First-principles data

Formula & System & Theory & Remark & Static electronic polarizability (α_xx + α_yy + α_zz)/3 [Å^3] \\
\hline
gaseous Sb4 & name: tetraantimony & ωB97M-V without VV10//ωB97X-D3(BJ) & not checked against measurements & 25.1 \\
gaseous Ta(SiMe3)F4 & name: tetrafluoro(trimethylsilyl)tantalum & ωB97M-V without VV10//ωB97X-D3(BJ) & not checked against measurements & 16.3 \\
gaseous Ru(allyl)I(CO)3 & name: (allyl)tricarbonyliodoruthenium & ωB97M-V without VV10//ωB97X-D3(BJ) & not checked against measurements & 22.3 \\
gaseous AlH(OMe) & name: hydrido(methoxo)aluminium & ωB97M-V without VV10//ωB97X-D3(BJ) & not checked against measurements & 8.46 \\
gaseous CH2 & name: methylene & ωB97M-V without VV10//ωB97X-D3(BJ) & not checked against measurements & 2.26 \\
gaseous Si(NH2)4 & name: tetraaminosilane & ωB97M-V without VV10//ωB97X-D3(BJ) & not checked against measurements & 9.05 \\
gaseous Ba(OH) & name: hydroxobarium & ωB97M-V without VV10//ωB97X-D3(BJ) & not checked against measurements & 39.9 \\
gaseous NbO2Cl & name: chlorodioxoniobium & ωB97M-V without VV10//ωB97X-D3(BJ) & not checked against measurements & 8.12 \\
gaseous W(CO)(NO) & name: carbonyl(nitrosyl)tungsten & ωB97M-V without VV10//ωB97X-D3(BJ) & not checked against measurements & 14.2 \\
gaseous SiMe3(dmae) & name: (2-dimethylaminoethoxy)trimethylsilane & ωB97M-V without VV10//ωB97X-D3(BJ) & not checked against measurements & 18.8 \\
gaseous CoCl2(AsH3) & name: (arsine)dichlorocobalt & ωB97M-V without VV10//ωB97X-D3(BJ) & not checked against measurements & 13.3 \\
gaseous Mg(CF3)Cl & name: chloro(trifluoromethyl)magnesium & ωB97M-V without VV10//ωB97X-D3(BJ) & not checked against measurements & 7.78 \\
gaseous Pt(CO)3 & name: tricarbonylplatinum & ωB97M-V without VV10//ωB97X-D3(BJ) & not checked against measurements & 12.1 \\
gaseous Cu(NH2) & name: amidocopper & ωB97M-V without VV10//ωB97X-D3(BJ) & not checked against measurements & 5.93 \\
gaseous ZnCl(OAc) & name: (acetato)chlorozinc & ωB97M-V without VV10//ωB97X-D3(BJ) & not checked against measurements & 9.79 \\
gaseous W(CO)4 & name: tetracarbonyltungsten & ωB97M-V without VV10//ωB97X-D3(BJ) & not checked against measurements & 16.7 \\